First-principles data

- Ag2HgGeTe4 [I-4], Al substituting for Hg, 1 in 4: r²SCAN unit-cell edge length a 6.427 Å, unit-cell parameter c 12.46 Å, doped-site bond distance d_avg, averaged over the 4 nearest neighbours 2.660 Å, change in average atomic volume -0.522 %
- cubic V6PtAl [#200], neutral Al antisite on the Pt site (Al_Pt), 32-atom cell: HISS density of states within about 0.4 eV of the Fermi energy 0.755 states/eV per atom
- tetragonal Na2NiH4 [#139]: r2SCAN+rVV10 density of states within about 0.4 eV of the Fermi energy 0.152 states/eV per atom
- Y2CoAl [P4/mmm]: r²SCAN density of states within about 0.4 eV of the Fermi energy 0.479 states/eV per atom, spin polarization around the Fermi energy 16.07 %, largest atomic spin magnetic moment 1.566 μB
- rhombohedral Sn3PtS8 [#166], neutral Pt antisite on the S site (Pt_S) (next to 3 Sn), 24-atom cell, from the pure elements: r2SCAN+D3(BJ) ΔEf 1.64 eV
- cubic Sr2Ir [#225]: HSE06 calculated Eg 0.00 eV
- tetragonal trimanganese dinitride (Mn3N2) [#123], substitutional Fe impurity at the Mn site (Fe_Mn) (5-fold site), 1 in 24: r²SCAN density of states within about 0.4 eV of the Fermi energy 0.330 states/eV per atom, spin polarization around the Fermi energy 8.17 %, net magnetic moment of the simulation cell (spin only) 0.558 μB, largest atomic spin magnetic moment 3.569 μB
- cubic TiPtCuAl [#216], neutral Al antisite on the Pt site (Al_Pt), 32-atom cell, from the pure elements: r²SCAN ΔEf 2.44 eV
- Zn3SSeTe [C2], In substituting for Zn (next to 2 S and 2 Se), 1 in 15: PBEsol (remark: doubtful: it relaxed to a cell whose proportions differ from the given one's by over 8%) net magnetic moment of the simulation cell (spin only) 0.740 μB, largest atomic spin magnetic moment 0.170 μB
- SrGeF6 [R-3m], (11-20) surface, 3.6 Å film: HSEsol calculated min. direct gap 8.513 eV
- tetragonal ScZrGe [#129], (001) slab, 22.5 Å film: PET-OMAD-S (machine-learned potential) specific surface energy 0.95 J/m²
- tetragonal Ta8Ag [#139], substitutional Cd impurity at the Ag site (Cd_Ag), 1 in 5: PET-OMAD-S (machine-learned potential) energy of substitution 0.03 eV
- orthorhombic Sc4SbS2 [#63]: HSE06 average volume per atom 20.2 Å³/atom
- Ba2CdAsP [Ima2]: HSE06 calculated Eg 1.37 eV
- hexagonal Sc2AsTe [#194], (11-20) slab, 3.9 Å film: HSE06 calculated Eg 0.00 eV
- triclinic HfTa4Nb2C7 [#2], neutral H interstitial (H_i), 28-atom cell, from the pure elements: PET-OMAD-S (machine-learned potential) ΔEf 1.41 eV